DFT results

We ran r2SCAN meta-GGA on cubic niobium metal (space group Im-3m) and found that its DOS near EF (about ±0.2 eV) is 1.456 states/eV per atom and its ⟨vF⟩ is 5.837 10⁵ m/s.

When cubic BaSrTiSnO6 (space group F-43m) ((001) plane strained biaxially by -3%) is calculated with DFT-LDA, the average volume per atom is 12.1 Å³ per atom.

When CaMnO3 (space group Pnma) is calculated with DFT-LDA (remark: not the ground state), the net spin moment is 0.60 μB per atom.

When ZrSi5N8 (space group I-4) is calculated with GFN1-xTB (tight binding) (remark: doubtful: the cell is unstable against strain in DFT), the bulk modulus B is 194 GPa.

When BaSrHgAs2 (space group P3m1) is calculated with DFT (PBEsol), the enthalpy of formation is -0.80 eV/atom.

When hexagonal lithium indium carbide LiInC12 (space group P6/mmm) is calculated with DFT (PBE), the enthalpy of formation is -0.04 eV/atom.

We ran MACE-MPA-0+D3(BJ) (machine-learned potential) on monoclinic Sn4S5Se3 (space group Pm) (Pm configuration, 50% heteroatomic pairs) and found that its bulk modulus B is 37 GPa.

We ran DFT (PBE) on Ru2Co3Cu5 (space group P-6m2) (+2% biaxial strain in the (10-10) plane, other dimensions held) (remark: doubtful) and found that its strain energy per atom is 9.868 meV/atom.

When orthorhombic hafnium zirconium titanium oxide Hf2ZrTiO8 (space group C222) ((001) plane strained biaxially by +2.4%) is calculated with DFT (PBE), the strain energy per atom is 8.582 meV/atom and the average in-plane normal stress (+ tensile, − compressive) is 4.209 GPa.

We ran rVV10 on hexagonal B2NP (space group P-6m2) and found that its stiffness matrix element C44 is 6.75 GPa and its Poisson's ratio (Voigt–Reuss–Hill average) is 0.309.

We ran revPBE on tetragonal cadmium mercury selenide CdHgSe2 (space group P-4m2) (+1% equibiaxial strain in (001), other strain components zero) and found that its strain energy per atom is 1.697 meV/atom and its average in-plane normal stress (+ tensile, − compressive) is 0.848 GPa.

We ran EAM (force field) on TaW2 (space group Fmmm) (+2.4% biaxial strain in the (001) plane) and found that its average volume per atom is 16.9 Å³ per atom.